DFT results

Q: What does DFT-LDA give for the Ta-Nb-Ru compound TaNbRu6 in P4/mmm, no. 123?
A: The DOS near EF (about ±0.4 eV) is 1.118 states/eV per atom.

Task: estimate the r2SCAN meta-GGA result for Zn_Al in ScV2AlO6 (scandium vanadium aluminum oxide) in R3, no. 146 (1 in 4) (remark: doubtful: the run may have ended in a false, metastable or unconverged electronic or spin state).
Answer: DOS near EF (about ±0.4 eV) 0.309 states/eV per atom and maximum site-projected spin moment 1.668 μB

Task: estimate the DFT-LDA result for Ti4GeN2O in Amm2, no. 38.
Answer: DOS near EF (about ±0.4 eV) 0.502 states/eV per atom

Q: What does r2SCAN meta-GGA give for the Sr-Ag-Sn compound SrAgSn6 in P4/mmm, no. 123?
A: The DOS near EF (about ±0.4 eV) is 0.396 states/eV per atom.

Task: estimate the HSE06 hybrid DFT result for Ca_Mg in Mg-Rh-Pd-Zn compound MgRhPdZn in F-43m, no. 216 (1 in 8).
Answer: DOS near EF (about ±0.4 eV) 0.205 states/eV per atom

Task: estimate the OFR2 result for Nb2V3Fe in P63/mmc.
Answer: DOS near EF (about ±0.4 eV) 1.012 states/eV per atom

Q: What does vdW-DF2 give for neutral Cu_P (site 1 of 3) in Sr2AgCu3P4 (strontium silver copper phosphide) in P-4m2, no. 115 (30-atom cell)?
A: The DOS near EF (about ±0.4 eV) is 0.323 states/eV per atom.

Task: estimate the DFT-LDA result for Pd substituting for Au in Au2Cu13 in P-1 (1 in 4).
Answer: DOS near EF (about ±0.4 eV) 0.290 states/eV per atom

Q: What does DFT (PBEsol) give for In_Ge (site 4 of 4) in Sn5Ge7 (tin germanide) in P-4m2, no. 115 (1 in 14)?
A: The DOS near EF (about ±0.4 eV) is 0.161 states/eV per atom.

Q: What does HSE06 hybrid DFT give for neutral v_Nb (next to 9 Co, 3 Cu, 3 Nb and 1 Ti) in Ti-Nb-Co-Cu compound TiNb3Co7Cu in Cm, no. 8 (36-atom cell)?
A: The DOS near EF (about ±0.4 eV) is 0.755 states/eV per atom.

Task: estimate the HSE06 hybrid DFT result for Pd substituting for Co (site 4 of 7) in Co7NiCu4 in P3m1 (4.76% Pd) (remark: doubtful: the cell isn't fully relaxed).
Answer: DOS near EF (about ±0.4 eV) 0.322 states/eV per atom, spin polarization around the Fermi energy -29.58 %, net μ_spin per cell 41.9 μB and maximum site-projected spin moment 2.229 μB

Q: What does r2SCAN meta-GGA give for neutral v_Ge (4-fold site) in Ba2Pt4NiGe3 (barium platinum nickel germanide) in P-4m2, no. 115 (30-atom cell)?
A: The DOS near EF (about ±0.4 eV) is 0.656 states/eV per atom.

Task: estimate the r2SCAN meta-GGA result for Fe_Pt in fluorite-type PtSn2 (1 in 8) (remark: doubtful).
Answer: DOS near EF (about ±0.4 eV) 0.307 states/eV per atom

Q: What does DFT-LDA give for Co substituting for Fe (site 1 of 2) in α-FeMoO4 in C2/m (1 in 4)?
A: The DOS near EF (about ±0.4 eV) is 0.406 states/eV per atom, the spin polarization around the Fermi energy is -98.49 %, the net μ_spin per cell is 15 μB and the maximum site-projected spin moment is 3.569 μB.

Q: What does AM05 give for the Ba-Pd-Sn compound BaPdSn in P213, no. 198?
A: The DOS near EF (about ±0.4 eV) is 0.369 states/eV per atom.

Q: What does HSE12 give for Sn_In in Pd-Cu-In compound PdCu4In in F-43m, no. 216 (1 in 4)?
A: The DOS near EF (about ±0.4 eV) is 0.245 states/eV per atom.

Q: What does rVV10 give for Nb substituting for Zr in ZrSnSe4 in Pmn21 (1 in 4)?
A: The DOS near EF (about ±0.4 eV) is 0.319 states/eV per atom.

Task: estimate the revTPSS result for Hf4CuZn in P4/mmm.
Answer: DOS near EF (about ±0.4 eV) 0.689 states/eV per atom

Q: What does r2SCAN+SOC give for neutral Y_La in La3Y3ScSe8 (lanthanum yttrium scandium selenide) in R-3m, no. 166 (30-atom cell)?
A: The DOS near EF (about ±0.4 eV) is 0.513 states/eV per atom.

Task: estimate the HSE06 hybrid DFT result for neutral Ca_Ba (4-fold site) in Ba-Ca-Mg compound Ba3CaMg in Cmcm, no. 63 (30-atom cell).
Answer: DOS near EF (about ±0.4 eV) 1.155 states/eV per atom

Q: What does DFT (PBEsol) give for neutral Sn_Ag in Ag-Sn-Bi compound AgSnBi in F-43m, no. 216 (24-atom cell)?
A: The DOS near EF (about ±0.4 eV) is 0.351 states/eV per atom.

Task: estimate the HSE06 hybrid DFT result for the Nb-Rh-Al compound Nb2RhAl3 in P63/mmc, no. 194 (remark: doubtful: the average over energy may be far from the value at the Fermi level itself, and can even change the other way).
Answer: DOS near EF (about ±0.4 eV) 0.453 states/eV per atom

Q: What does HSE06 hybrid DFT give for La2AgGa10 in C2/m?
A: The DOS near EF (about ±0.4 eV) is 0.238 states/eV per atom.

Q: What does OFR2 give for LaPt4Si (lanthanum platinum silicide) in Cmmm, no. 65?
A: The DOS near EF (about ±0.4 eV) is 0.406 states/eV per atom.

Q: What does r2SCAN meta-GGA give for Ti_Zr (next to 3 Mg, 3 Sc and 6 Zr) in Mg-Sc-Zr compound Mg3ScZr2 in C2/m, no. 12 (1 in 12)?
A: The DOS near EF (about ±0.4 eV) is 0.879 states/eV per atom.

Task: estimate the HSE12s result for Ti2PtSiGe in Pmc21, no. 26.
Answer: DOS near EF (about ±0.4 eV) 0.421 states/eV per atom and ΔH_mix relative to Ti2PtSi2 (P4/mbm) and Ti2PtGe2 (P4/mbm) -0.528 meV per atom

Q: What does r2SCAN+rVV10 give for Co_Nb in A15 Nb3Si in Pm-3n, no. 223 (1 in 24)?
A: The DOS near EF (about ±0.4 eV) is 0.881 states/eV per atom.

Q: What does rev-vdW-DF2 give for Sn3Ge3Si in Imm2, no. 44?
A: The DOS near EF (about ±0.4 eV) is 0.081 states/eV per atom.

Q: What does DFT (PBEsol) give for PdAu2Sn3 in R-3c?
A: The DOS near EF (about ±0.4 eV) is 0.368 states/eV per atom.

Q: What does DFT (PBEsol) give for neutral v_Hf (site 2 of 2) in Hf4Zr3N7 (hafnium zirconium nitride) in C2/m, no. 12 (42-atom cell)?
A: The DOS near EF (about ±0.4 eV) is 0.282 states/eV per atom.

Q: What does rVV10 give for Ag_Cu (site 4 of 5) in Ru-Co-Cu compound RuCo4Cu9 in P-6m2, no. 187 (11.1% Ag)?
A: The DOS near EF (about ±0.4 eV) is 0.825 states/eV per atom, the spin polarization around the Fermi energy is -44.57 %, the net μ_spin per cell is 5.754 μB and the maximum site-projected spin moment is 1.522 μB.

Task: estimate the HSE06 hybrid DFT result for the Ru-Rh-Ni-Al compound RuRh2NiAl4 in Amm2, no. 38.
Answer: DOS near EF (about ±0.4 eV) 0.186 states/eV per atom